DFT results

interstitial H near the HfO$_2$/In-terminated InP(001) interface, 4.5 Å into the InP from interface 2, the lower cation-terminated (001) face of InP against HfO2, bonded to 1 H at charge +1, bonded to 1 In at charge -1 / HISS (remark: one site in one model; one charge is only metastable; the defect moves or rebonds away from this site; its depth differs with its charge; the same calculation in HSE06 missed its lab check) / transition level above valence band of InP (+1/0): 3.35 eV / transition level above valence band of InP (+1/-1): 2.30 eV
zirconium(III) nitride (ZrN) (Fm$\bar{3}$m), Cr on Zr's site at the coherent twin boundary through the cations on (111) / DFT (r2SCAN) (remark: not checked against measurements) / segregation energy (on the site nearest the fault plane, negative if bound): 0.498 eV / segregation energy (on the lowest site near the fault, negative if bound): -0.070 eV / change in the fault energy per 1% of sites (estimated for a dilute random solution): 2.6 mJ/m²
free-standing 8-cation-layer (11$\bar{2}$0) slab of hexagonal P-3m1 La$_2$O$_3$, indexed with a = 3.9 Å, b = 3.9 Å, c = 6.1 Å, coverage of 2 HF per 41 Å² on each surface / PBEsol on r2SCAN+rVV10 geometries (remark: not checked against measurements) / surface energy (mean of both faces, relative to the crystal and free HF at 0 K): -0.68 J/m2 / energy relative to the bulk hexagonal (P-3m1) phase and free HF at 0 K: -220.4 meV per cation / energy change from the bare film (per HF taken up, negative if favorable): -2.265 eV
zinc-blende carborundum, Sc-for-Si substitution (Sc$_{\mathrm{Si}}$), total magnetic moment 0 μB for q = +1 and 1 μB for q = 0 / hybrid DFT (HSE06) (remark: the spin is unsure; may be a broken-symmetry spin state; such energies were too low in their lab check) / vertical emission energy if radiative (electron capture at charge +1): 1.77 eV / vertical photoionization energy (hole release from charge +1): 0.46 eV
a (111) superlattice of perovskite BaTiO3 and BaZrO3, 2 and 2 cation planes in turn, stress-free, space group Cm / r2SCAN+rVV10 (remark: not checked against measurements) / mean bond length of Ba: 2.890 Å / shortest bond of Ba: 2.791 Å / effective coordination number of Ba: 11.9 / largest displacement of Ba from its ideal site: 0.10 Å / mean bond length of Ti: 1.985 Å / shortest bond of Ti: 1.915 Å
O-deficient, Lu-doped monoclinic HfO$_2$ (P21/c), 6.25% of cation sites holding Lu and 1.56% of O sites empty for charge neutrality, Hf$_{30}$Lu$_2$O$_{63}$ SQS supercell, one configuration, matched to the polar phase's (111) plane at -2% biaxial strain, own lowest-energy orientation / DFT (r2SCAN) (remark: not checked against measurements; the monoclinic phase is strongly distorted) / mean static permittivity (at fixed strain): 20.7 / static permittivity normal to the film (at fixed strain, with its long axis at about 55° to the film's normal, its twofold axis at about 55° to the film's normal and the normal within its acute angle): 20.6 / mean optical permittivity: 4.50 / lowest principal static permittivity (at fixed strain): 15.0 / middle principal static permittivity (at fixed strain): 20.4 / highest principal static permittivity (at fixed strain): 26.8
the transition state of the gas-phase ligand exchange HfCl4 + BBr3 → HfBrCl3 + BBr2Cl, singlet path, step 2 of 2 / ωB97X-D3(BJ) / magnitude of the imaginary frequency: 33 cm-1 / Hf-Br distance (additional bond between the two reactants): 2.74 Å / Hf-Br Mayer bond order (additional bond between the two reactants): 0.55 / total Hirshfeld charge on the first reactant's atoms: -0.03 e
planar-constrained hexagonal h-AlN with 8.33% of the cations replaced by Mg and 8.33% by Zr, in-plane lattice fixed to that of wurtzite (0001) at +2% biaxial strain, one Al$_{40}$Mg$_4$Zr$_4$N$_{48}$ special quasirandom structure / DFT (LDA) (remark: not checked against measurements) / lattice constant a: 3.221 Å / lattice constant c: 4.335 Å
iPrOH adsorbed on fluorinated bixbyite In2O3(111), with 3.4 bridging F per nm², intact molecule, surface coverage 0.56 nm^-2 / rev-vdW-DF2//r2SCAN+rVV10 (remark: not checked against measurements) / adsorption energy (negative if bound): -1.27 eV
one W adatom on 0.25 ML S/Cu(100) / r2SCAN+rVV10 (remark: this method missed its lab check on metal adatoms; the added element's arrangement is assumed; one such structure, met by chance) / adsorption energy from the free atom, once it has entered or rearranged the surface: -5.185 eV
clean nickel (111) surface, ordered monolayer of the phosphonic acid C8H19O3P (R-PO(OH)2 → RPO3H* + ½ H2, R = octyl), packing density 4.81 molecules/nm², 1 per supercell / r2SCAN+rVV10 on rev-vdW-DF2 geometries (remark: this kind of calculation missed its lab check; such changes were mostly too negative) / change in work function on coating: -1.16 eV
substitutional Zr on the Ti site in amorphous Ru$_{50}$Ti$_{50}$, site average / DFT (r2SCAN) (remark: not checked against measurements; a learned potential made the glass; some hops don't start from their lowest state; only 1 site gave a value; sites were chosen for an easy hop of the host's atom) / binding energy to a neighbouring Ti vacancy (positive if they attract): 0.01 eV / barrier to hop into a neighbouring Ti vacancy: 0.34 eV
beta-Ga2O3 (C2/m), Pt on Ga's site, charge 0, spin 1/2, on the Ga site with 6 O at a mean 2.00 Å, about C1 symmetry, nucleus: Pt with 6 O at 2.01 to 2.29 Å, part of the defect and with the most spin / hybrid DFT (HSE06) (remark: transition-metal guests' couplings missed their lab check; the orbital term is left out, and may be large) / axial ¹⁹⁵Pt hyperfine coupling b (A∥ = a + 2b): 249 MHz
clean cobalt (0001) surface, ordered monolayer of the phosphonic acid C6H6F9O3P (R-PO(OH)2 → RPO3H* + ½ H2, R = 1H,1H,2H,2H-perfluorohexyl), packing density 2.72 molecules/nm², 1 per supercell / optB88-vdW on rev-vdW-DF2 geometries (remark: not checked against measurements) / reaction energy per molecule (from the uncoated surface and the gas, negative if favourable): -2.16 eV
TiN (Fm-3m), cleavage through a sheet of interstitial H in the (100) plane, 2.79 H per nm² or 1 per 4 primitive cells of the plane, neutral cell, cut between atomic planes 2.12 Å apart, with Ti and N outermost on both sides / DFT (r2SCAN) / traction (at a rigid opening of 0.25 Å): 25.9 GPa / traction (at a rigid opening of 0.36 Å): 27.5 GPa / traction (at a rigid opening of 0.45 Å): 26.8 GPa / traction (at a rigid opening of 0.65 Å): 22.2 GPa / traction (at a rigid opening of 0.9 Å): 15.5 GPa / traction (at a rigid opening of 1.4 Å): 7.16 GPa
Si–N bond cleavage in Si(CH$_3$)(NH$_2$)$_2$-NHSiH$_3$ (SiCN cluster model) by HF with H$_3$PO$_4$ in aqueous solution, associative reaction path, 1 M etchant as a preformed complex, 3 added explicit waters / ωB97M-V/SMD//B3LYP-D4 (remark: this method missed its lab check; in ωB97M-V/SMD it lies below a neighboring minimum, so is no barrier from that side) / Gibbs energy of the second transition state relative to the separated reactants (H transfer, 25 °C): -38.7 kJ/mol
wurtzite aluminium nitride (P6$_3$mc), Mg–Zn complex (Mg$_{\mathrm{Al}}$–Zn$_{\mathrm{Al}}$), charge -1, spin 1/2, about Cs symmetry, nucleus: N with 4 Al at 1.88 to 1.90 Å, 2.95 Å from the atom with the most spin, mean of 2 alike / r2SCAN on HSE06 geometries (remark: the sign means little, as η is near 1) / quadrupole coupling eQVzz/h of ¹⁴N: 0.11 MHz
the reactant complex of the gas-phase ligand exchange Nb(CH3O)5 + AlCl3 → Nb(CH3O)4Cl + Al(CH3O)Cl2, singlet / PBE0-D3(BJ)//ωB97X-D3(BJ) (remark: not checked against measurements) / enthalpy at 298 K relative to the separated reactants: -177.1 kJ/mol
pristine Ru(0001), band of the symmetric C-H stretch of CH3 bonded to N (4 modes per cell) at the reacting site after the step Ti(NMe2)4 → Ti(NMe2)3* + NMe2*, lateral cell size 1.0 nm² / DFT (PBEsol) (remark: not checked against measurements; the product may have lower forms) / infrared intensity (per cell, field normal to the surface): 83 km/mol
Pt(111), with a quarter layer of O in fcc hollows (2×2), surface Pt atom (bonded to 9 Pt, and to C of the adsorbate; 1.0 Å below the adsorbate-free surface's top heavy atom; one of 2 alike) beside the adsorbed product of the step Ru(dmbd)(CO)3 → Ru(dmbd)(CO)2* + CO* (dmbd = 2,3-dimethylbutadiene), coverage 0.94 per nm² / RPBE ΔSCF on r2SCAN+rVV10 geometries (remark: its lab check passed, but had no case like this; the program warned about the relaxation's electronic state; the product may have lower forms) / core-level Pt 4f7/2 binding energy (from the Fermi level, calibrated to one measured line): 71.36 eV / core-level Pt 4f7/2 binding-energy shift (relative to the substrate's own line): 0.29 eV
amorphous Ga-Zn oxide (Ga:Zn = 1:5), O atom (bonded to 3 Zn; to 4 Zn without the defect; 3.25 Å from the defect) at interstitial H (charge +1; as a hydroxyl; nearest metals Zn at 2.4 Å, Zn at 2.5 Å, Zn at 2.6 Å, Zn at 2.6 Å and Ga at 2.8 Å) / DFT (r2SCAN) (remark: such values missed their lab check; a learned potential made the glass) / quadrupole coupling C_Q of ¹⁷O: 3.32 MHz / field-gradient asymmetry η: 0.44
MFM capacitor at 0 V (ferroelectric: tetragonal P4mm PbZr$_{0.5}$Ti$_{0.5}$O$_3$ (001), both electrodes: V (001)), 17 cation planes thick, ending in (Zr,Ti)O2, ordered alloy, bcc V strained to fit the film, abrupt single-domain model / r2SCAN+rVV10 (remark: not checked against measurements) / lower principal strain of the electrode to fit the film (positive if tensile): -5.3 % / higher principal strain of the electrode to fit the film (positive if tensile): -5.3 %
O-deficient site (V_O) with 2 H added, close to the a-HfO$_2$/a-SiO$_2$ interface, 2.0 Å into the a-HfO$_2$ from interface 1 / TASK (remark: one site in one model; a metastable level in HSE06; the passivant doesn't stay bonded at the defect; the defect moves or rebonds away from this site; an unsure charge correction; the same calculation in HSE06 missed its lab check) / transition level above valence band of amorphous HfO2 (+4/+3): 4.09 eV
initially clean Mo(100) with 1.3 S atoms added per nm², recoil ejection of S from the surface, 0.79 nm² slab at 0 K, outermost S with 5 bonds to substrate Mo, launched at 7.391 eV along the outward normal, single run / r2SCAN molecular dynamics / kinetic energy of the S along the normal (at 8.2 fs): 6.42 eV / kinetic energy of the S along the normal (at 17.5 fs): 4.47 eV / kinetic energy of the S along the normal (at 26.94 fs): 2.87 eV / kinetic energy of the S along the normal (at 41.97 fs): 1.46 eV / kinetic energy of the S along the normal (at 62.26 fs): 0.88 eV / kinetic energy of the S along the normal (at 87.19 fs): 0.57 eV
gaseous Os(C9H5F3N3)2(CO)2 (C9H5F3N3 has SMILES FC(F)(F)c1cc(-c2ccccn2)[n-]n1), corresponding to the crystal of space group P2/c with a primitive cell of 4 formula units, using an ordered model of the disorder / rev-vdW-DF2 / dipole moment: 4.37 D / lowest harmonic wavenumber: 11 cm-1 / mean Os-C bond length: 1.898 Å / mean Os-N bond length: 2.096 Å
AlEt3 adsorbed on a free monolayer of WS2, intact molecule, surface coverage 0.72 nm^-2 / ωB97M-V//r2SCAN+rVV10 (remark: not checked against measurements; counts from the monomer, though the vapour can be largely dimers) / adsorption energy (negative if bound): -0.90 eV
amorphous InGaZnO$_4$ with 6.9×10¹⁴ OH/cm², reaction O-H* + O-AlEt2* → (O)2AlEt* + C2H6 (later ligand exchange; following O-H* + AlEt3 → O-AlEt2* + C2H6; the grafted Al is bonded to one O and one OH of the surface), 1.16 nm² slab cell / RPBE//r2SCAN+rVV10 (remark: r2SCAN+rVV10 missed its lab check on barriers; one patch of a glass that a learned potential made; other bonds change too; the products lie above the transition state; the saddle covers only part of the step) / activation barrier (largest rise from a minimum to a saddle): 1.21 eV
clean (11$\bar{2}$0)-oriented InN surface, reaction N2H4(g) → N2H3* + H* (dissociative adsorption; N2H3 goes to the In atom and H to the N atom) at two bonded surface atoms (bare In and bare N), 1.40 nm² slab cell / rev-vdW-DF2//r2SCAN+rVV10 (remark: not checked against measurements) / adsorption energy before reaction (negative if bound): -1.85 eV / reaction energy (from the separated reactants to the product): -1.11 eV / reaction energy (from the separated reactants to the product, at the best site found): -1.96 eV
otherwise clean InSb(110) surface, reaction C2H5* + H* → C2H6(g) (recombinative desorption) at two bonded surface atoms (In-C2H5 and Sb-H), 1.80 nm² slab cell / transition-state theory on HSE06-D3(BJ)//r2SCAN+rVV10 (remark: r2SCAN+rVV10 missed its lab check on barriers) / log10 of the rate constant of crossing the barrier in s⁻¹ (300 °C): 1.6 / log10 of the rate constant of crossing the barrier in s⁻¹ (400 °C): 3.3 / log10 of the rate constant of crossing the barrier in s⁻¹ (500 °C): 4.6
monoclinic hafnium(IV) oxide, Mg–Cu complex (Mg$_{\mathrm{Hf}}$–Cu$_{\mathrm{i}}$), q = -3 / DFT (r2SCAN) (remark: such values missed their lab check, which had only other elements) / initial-state Hf 4f binding-energy shift from the perfect crystal (one atom 3.1 Å from the defect's centre): -1.05 eV / initial-state Hf 4f binding-energy shift from the perfect crystal (one atom 3.3 Å from the defect's centre): -0.51 eV / initial-state Hf 4f binding-energy shift from the perfect crystal (one atom 3.6 Å from the defect's centre): -1.02 eV
second transition state in the aqueous oxidation of the Si-H bond of SiH(SiH3)2-H (a cluster model of silicon) by HO2⁻, no further explicit waters, etchant at 1 mol/L, multistep oxidation; at this point: H-O forms, Si-H breaks and O-O breaks / B3LYP-D4/C-PCM / Si-H distance (bond to the leaving group): 1.642 Å / magnitude of the imaginary frequency: 702 cm-1
a (110) superlattice of rock-salt MgO and ZnO, 1 and 1 cation planes in turn, stress-free, space group P4/mmm, pseudocubic axes a ≤ b, single domain at 0 K and fixed strain / r2SCAN+rVV10 with its own Born charges and ε∞ (remark: not checked against measurements; r2SCAN+rVV10 misses the rise in permittivity seen in real (Be,Mg)O films) / static permittivity along a: 14.4 / static permittivity along b: 14.4 / static permittivity along c: 14.0